Calculated properties

Crystal	Space group	System	Functional	Remark	Result
bare WC(0001), ending in W	-	ordered monolayer of the phosphonic acid C8H19O3P (R-PO(OH)2 → RPO3H* + ½ H2, R = octyl)	r²SCAN+rVV10 on rev-vdW-DF2 geometries	this kind of calculation missed its lab check	optimal packing density among 3.42, 3.9 and 4.55 (lowest energy per molecule) 4.55 molecules/nm²
HfB₂ (hafnium boride)	P6/mmm	Pt incorporated on the B sublattice, rich limits set by the pure elements or spontaneous vacancies, ignoring other compounds	r²SCAN	not checked against measurements; may not be converged with the cell's size	Pt impurity formation energy in the Hf-rich limit, referenced to bulk Pt 2.30 eV; Pt impurity formation energy in the B-rich limit, referenced to bulk Pt 3.90 eV
surface reaction CH₃(a) → CH₂(a) + H(a) on Rh(211) with CH₃ preadsorbed at 7.5 nm⁻²	-	1.07 nm² cell	harmonic transition-state theory on optB88-vdW//rev-vdW-DF2	the same calculation in rev-vdW-DF2 missed its lab check on clean surfaces' barriers; the layer rearranges into a higher form than its reference, and a lower one may exist	log10 kf(200 °C) in s⁻¹ 9.7; log10 kf(300 °C) in s⁻¹ 10.3; log10 kf(400 °C) in s⁻¹ 10.7
monoclinic HfO₂	P2₁/c	pair made of interstitial N and Ti incorporated on the Hf sublattice, charge +3, atom: Ti with 6 O at 1.84 to 2.34 Å and 1 N at 2.29 Å, part of the defect	PBEsol ΔSCF on r²SCAN geometries	such values missed their lab check, which had only other elements; less sure, as charge may have moved towards the hole	Ti 2p core-level binding energy shift relative to substitutional Ti on the Hf site in charge state 0 0.15 eV
indium gallium oxide (amorphous, 1 In per 2 Ga)	-	O atom (bonded to 1 In and 2 Ga; 3.69 Å from the defect) at an O vacancy holding one H (charge -1; as H on metal; the missing O was bonded to 1 In and 3 Ga; nearest metals Ga at 1.4 Å, Ga at 2.0 Å, Ga at 2.3 Å, In at 3.1 Å and Ga at 3.3 Å)	r²SCAN	not checked against measurements; a learned potential made the glass; metals trap two of the electrons, and in HSE06 such forms are almost never as stable as charge +1; without the cell's charged background, about 0.2 eV higher per unit of positive charge; with the core hole its sign may differ	initial-state O 1s core-level binding energy shift relative to the O average in the defect-free film -0.01 eV; initial-state chemical shift of the O 1s XPS binding energy from the same atom's defect-free value 0.02 eV
indium zinc oxide (amorphous, 1 In per 2 Zn)	-	In atom (bonded to 4 O at 2.05 to 2.10 Å), defect-free, quenched sample 5	r²SCAN with semicore states	such values missed their lab check, which had only other elements; a learned potential made the glass	quadrupole coupling constant C_Q of ¹¹⁵In -224 MHz
interstitial H in the near-interface region of the Al₂O₃/Al₀.₂₅Ga₀.₇₅N(0001) system	-	2.1 Å into the amorphous Al2O3 from interface 2, the N face, (000-1), of Al0.25Ga0.75N against Al2O3, bonded to 1 O at charge +1, bonded to 2 Al at charge -1, Fermi level at the VBM of Al0.25Ga0.75N, against H2 molecules	r²SCAN	one site in one model; its depth differs with its charge; not checked against measurements	ΔEf, charge state -1 3.19 eV
HCO adsorbed on Mo(321) already carrying 3.0 (CH₃)₃CN adsorbates per square nanometre	-	1.67 nm² cell	RPBE//rev-vdW-DF2	the same calculation in rev-vdW-DF2 missed its lab check on clean surfaces; the layer has a lower arrangement that the search missed; the search may have missed a lower arrangement of the layer; the clean surface's cell may differ in width	ΔE_ads relative to the clean surface (positive = weaker adsorption) 0.32 eV
(110) face of bare tantalum	-	ordered monolayer of the phosphonic acid C6H6F9O3P (R-PO(OH)2 → RPO3H* + ½ H2, R = 1H,1H,2H,2H-perfluorohexyl), 3.72 molecules per nm², 2 per cell	rev-vdW-DF2	not checked against measurements	SAM formation energy per molecule vs the unfunctionalized surface and gas-phase precursor (negative if exothermic) -3.40 eV; ΔE_rxn per unit area (vs uncoated surface + gas, negative if exothermic) -12.7 eV/nm²; substrate work function before coating 4.99 eV
NbB₂ (niobium boride)	P6/mmm	Al incorporated on the Nb sublattice	r²SCAN	not checked against measurements; the ideal crystal is unstable in this method	heat of solution of aluminum (references: bulk Al and bulk Nb) 2.32 eV
cubic Y₂O₃	-	pair made of interstitial H and an Y monovacancy, charge -2, C1 symmetry, further mode above the host's phonon bands: the only one, largest on an O with 3 Y as neighbours	r²SCAN	-	ν_harm 644 1/cm
amorphous Al2O3 on amorphous SiO2	-	O atom (bonded to 3 Al at 1.78 to 1.80 Å; 2.3 Å from the defect's centre; 2.8 Å into the amorphous Al2O3 from the interface) at an O vacancy (charge +1; spin moment 1 μB; 2.6 Å into the amorphous Al2O3 from the interface) in a stack	PBEsol ΔSCF on HSE06 geometries	atoms' shifts narrowly missed their lab check; one small model of the interface	O 1s final-state shift, referenced to the mean peak position in the interior of the pristine amorphous Al₂O₃ -0.12 eV
polar Pca2₁ Hf₀.₅Zr₀.₅O₂ containing Ba on 3.12% of cation sites together with compensating O-site vacancies on 1.56% of O sites	-	clamped to the polar phase's (111) plane at -3% biaxial strain, in its own lowest orientation, one quasi-random Zr16Hf15BaO63 cell	r²SCAN+rVV10	-	V per cation 32.61 Å^3; average in-plane stress (positive = tensile, negative = compressive) -13.0 GPa
HCOOH* → COOH* + H* on Ru(0001) with 2.9 trimethylenemethane units per nm² preadsorbed	-	1.02 nm² cell, tmm: trimethylenemethane	harmonic transition-state theory on rev-vdW-DF2	this method missed its lab check on clean surfaces' barriers; the barrier may be far too high, as the top wasn't joined to the reactant; any barrier to entering the layer is left out; no saddle, as the path falls straight to the products	log10 of the reactive sticking coefficient at 300 °C, neglecting site blocking by the layer -4.3
amorphous In-Zn oxide (In:Zn = 2:1)	-	O atom (neighbours In at 2.12 Å (which has 5 O), In at 2.16 Å (6 O), In at 2.18 Å (5 O), In at 2.24 Å (5 O)), defect-free, quenched sample 2, 1 eV broadening, energy scale calibrated to ZnO's measured peak	r²SCAN with a full core hole	not checked against measurements; a learned potential made the glass	cross section at the 1st of 3 maxima in the O K-edge NEXAFS spectrum 1.25 Mb; O K-edge XAS intensity at the top of peak 2 of 3 (as a cross section) 0.70 Mb; peak absorption cross section σ_peak at the oxygen K edge (3rd peak out of 3) 0.46 Mb
F migration toward the Si-terminated (111) face of NiSi₂ from below	-	the most weakly bound atom of an adsorbed layer of 5.9 F atoms/nm² (3 per cell), with the others left on the surface, from its most stable site 2.58 to 5.16 Å deep to that up to 2.58 Å deep	RPBE + harmonic transition-state theory on rescaled rev-vdW-DF2 geometries and vibrations	not checked against measurements; a whole plane shifted sideways, so it may depend on the slab's size	rate constant at 200 °C expressed as log₁₀(k/s⁻¹) 5.8; rate constant at 300 °C expressed as log₁₀(k/s⁻¹) 6.9; rate constant at 400 °C expressed as log₁₀(k/s⁻¹) 7.7
gas-phase abstraction Mo((CH3)3CN)2Cl2 + SiH3 → Mo((CH3)3CN)2Cl + SiH3Cl	-	-	ωB97M-V//ωB97X-D3(BJ)	this method missed its lab check on transition metals' reaction enthalpies	reaction enthalpy ΔHr (298 K) -61.0 kJ/mol; reaction Gibbs free energy (T = 100 °C, p = 1 bar) -67.5 kJ/mol; reaction Gibbs free energy (T = 200 °C, p = 1 bar) -69.3 kJ/mol; reaction Gibbs free energy (T = 300 °C, p = 1 bar) -71.0 kJ/mol; reaction Gibbs free energy (T = 400 °C, p = 1 bar) -72.7 kJ/mol
monoclinic Ga₂O₃	-	pair made of Li incorporated on the Ga sublattice and In incorporated on the Ga sublattice, charge -1, spin 1/2, on the Ga site with 4 O at a mean 1.84 Å and the Ga site with 6 O at a mean 2.00 Å, about C1 symmetry, nucleus: O with 2 Ga at 1.78 to 1.84 Å and 1 Li at 1.83 Å, 2.77 Å from the atom with the most spin	HSE	-	PAW-sphere p spin population of the atom 0.041 electrons
single-atom Al adsorbate on free-standing puckered SnSe monolayer	-	-	dielectric-dependent range-separated hybrid r²SCAN	-	lowest-energy charge state for a mid-gap Fermi level 1 e; largest stable q (signed) 2 e; most negative thermodynamically stable charge -1 e
reaction 5 Ni(dmap)2(g) + 3 AlI3(g) → Ni5Al3(s) + 5 Hdmap(g) + 5 CH3N(CH3)CH2C(CH3)O(g) + 9/2 I2(g)	-	Hdmap: 1-dimethylamino-2-propanol, dmap: 1-dimethylamino-2-propoxide	CCSD(T) with measured sublimation enthalpies and rev-vdW-DF2's formation energy of the solid	-	enthalpy of reaction at 298 K 8.33 eV
Zr₃Al intermetallic	Pm-3m	pair made of a Zr monovacancy and interstitial C	r²SCAN + defect scattering theory	not checked against measurements; probably only metastable against splitting into two defects	specific residual resistivity (dilute limit) 51.2 μΩ cm per at.%
Sb on Se's site in free-standing monolayer 1T-SnSe2	-	-	rev-vdW-DF2	depends on the cell's size; not checked against measurements	neutral-defect formation energy with μ_Sb and μ_Se from solid Sb and solid Se 0.87 eV
NH₂ on chlorinated α-Al₂O₃(0001) (terminal Cl: 5.1 nm⁻², bridging OH: 5.1 nm⁻²)	-	coverage 0.73 per nm², reacted: NH3 (with H from the surface, unbound)	r²SCAN+rVV10	not checked against measurements; other products may be lower	adsorption energy with surface reaction, referenced to the gas-phase molecule (exothermic negative) -1.59 eV
RuTi intermetallic	Pm-3m	Sc diffusing by the vacancy mechanism, starting from Sc on Ru's site and a vacancy of Ru, whose lowest pair has Sc moved to Ti's site	optB86b-vdW on r²SCAN geometries	the same calculation in r2SCAN missed its lab check; a structure wasn't relaxed in its final electronic state; may not be converged with the cell's size; an upper bound	activation energy of diffusion at a fixed vacancy concentration 3.71 eV
the aqueous cleavage of the Si-O bond of SiF3-OSiH3 (a cluster model of SiO2) by H3PO4	-	no further explicit waters, etchant at 1 mol/L, associative path	LC-ωPBE-D3(BJ)/SMD//B3LYP-D4	this method missed its lab check; the change with temperature is unreliable	log10 of the pseudo-first-order Eyring rate constant per bond in s⁻¹ at 80 °C and 1 mol/L etchant 2.8; log10 of the pseudo-first-order Eyring rate constant per bond in s⁻¹ at 160 °C and 1 mol/L etchant 3.1
K adatom on a freestanding GaSe monolayer	-	-	r²SCAN+rVV10 with spin–orbit coupling	a shallow level, mostly set by the cell's size; depends on the cell's size; such values missed their lab check	donor level (+1/0) above Ev 2.20 eV; donor ionization energy (+1/0) 0.37 eV; (+1/0) charge transition level relative to the vacuum level -3.86 eV
CC(O)CC(O)O* dissociation into OC(O)CCO* and C* on Ir(100)	-	-	harmonic transition-state theory on RPBE//rev-vdW-DF2	-	log10 kf(200 °C) in s⁻¹ 3.1; log10 kf(300 °C) in s⁻¹ 5.0; log10 kf(400 °C) in s⁻¹ 6.3; 300 °C reverse rate constant per site at unit coverages, log10(k/s⁻¹) 1.3
clean (111) surface of copper	-	O atom (bonded to C; one of 3 alike) of intact adsorbed tricarbonyl(1,3-cyclohexadiene)ruthenium, coverage 1.14 per nm²	PBEsol ΔSCF on r²SCAN+rVV10 geometries	not checked against measurements; partly dissociated, with a bond stretched by over 18%; at best metastable, as a reacted form is lower	core-level O 1s binding-energy shift (relative to O bonded to C in gaseous Ru(chd)(CO)3, after adding the adsorbate-free surface's work function) -2.31 eV
beta-Si₃N₄	-	pair made of a N monovacancy and C incorporated on the N sublattice, on the N site with 3 Si neighbours at a mean 1.73 Å and the N site with 3 Si neighbours at a mean 1.74 Å, net spin 0 μB at charge +2 and 1 μB at charge +1, in a metastable form at charge +1	DD-r²SCAN + one-dimensional multiphonon theory with HSE06 coupling	one charge is never the lowest (negative U); from an extrapolated curve; other routes probably dominate; depends on where the coupling is taken; such values missed their lab check badly, and real capture can be far faster	σn (direct multiphonon, 300 K, q = +2) 4e-24 cm²
reactant complex (RC) of the protolysis ScBr₃(g) + CH₃CH₂OH(g) → Sc(CH₃CH₂O)Br₂(g) + HBr(g)	-	singlet	ωB97M-V//ωB97X-D3(BJ)	not checked against measurements	enthalpy at 298 K with respect to the infinitely separated reactants -148.7 kJ/mol
transition state of the gas-phase reaction MoOCl4 + Si(OCH3)(OSiH3)3 → Mo(OSi(OSiH3)3)(CH3O)Cl4	-	singlet path; second reactant: a molecular model of a methoxy group; surface modeled: silica	ωB97X-V	-	r_Si–O (breaking bond) 1.86 Å; bond order (Mayer) of the Si–O bond undergoing cleavage 0.65; r(Mo–O) for the bond being formed 2.06 Å; forming-bond Mo-O Mayer BO 0.49; r(Si–O) for the bond being formed 1.89 Å; forming-bond Si-O Mayer BO 0.55
amorphous SiO₂ (1.4 free OH per nm²)	-	ligand transfer O* + SOBr2 → O-SOBr* + Br*, which hands Br to a top Si atom (originally bonded to 4 O), 1.45 nm² cell	transition-state theory on RPBE//r²SCAN+rVV10	not checked against measurements; a lower path may exist; one patch of a glass that a learned potential made; the barrier may be largely the molecule's release from another site; the site is in a strained three-membered ring; the surface is metastable, as it has a lower form	base-10 logarithm of the forward rate per unoccupied site in s⁻¹, from the gas at 1 Torr, 150 °C -25.6; base-10 logarithm of the forward rate per unoccupied site in s⁻¹, from the gas at 1 Torr, 250 °C -20.7; base-10 logarithm of the forward rate per unoccupied site in s⁻¹, from the gas at 1 Torr, 350 °C -17.4